First-principles data

Formula; Space group; Case; Theory; Remark; E_f [eV per atom]
Ge2Sb2SeTe4; Cm; -; DFT (PBEsol); -; -0.1
TaVO5; Pm; -; r2SCAN meta-GGA; doubtful: it includes the strain energy of another functional's geometry; -2.7
ScAl3B2N6; P1; -; MS2; doubtful: it includes the strain energy of another functional's geometry; -1.3
GaAlB2N4; P1; P1 order with 54% unlike pairs; DFT (PBE); doubtful: it includes the strain energy of another functional's geometry; -0.7
Li2Ga2SSe3; P3m1; -; PBE+D3(BJ); -; -0.6
Ba7CaZr8O24; Pm-3m; -; SevenNet-l3i5+D3(BJ) (machine-learned potential); -; -3.3
Nb3V3S8; Pm; -; MACE-MPA-0 (machine-learned potential); -; -1.0
Hg6S3SeTe2; P3m1; -; PET-OMAD-S (machine-learned potential); -; -0.1
BaSrZr2O6; Cmcm; -; r2SCAN meta-GGA; -; -3.6
In5BN6; Cm; -; DFT (PBEsol); -; 0.0
BaCaTi2O6; P4/mmm; -; r2SCAN meta-GGA; doubtful: it includes the strain energy of another functional's geometry; -3.4
CaMnBi2; I-4m2; -; DFT (PBE); doubtful: it includes the strain energy of another functional's geometry; -0.3